- Ni [Fm3̄m], freestanding (100) thin film (t = 0.52 nm), 3-atomic-layer film with current flowing along [011] at 300 K: DFT (PBEsol) (remark: not checked against measurements) ballistic conductance per unit width at E − E_F = -0.2 eV 11.1 G₀/nm, ballistic conductance per unit width at E − E_F = -0.1 eV 11.4 G₀/nm, ballistic conductance per unit width at E − E_F = +0.1 eV 11.6 G₀/nm, ballistic conductance per unit width at E − E_F = +0.2 eV 9.97 G₀/nm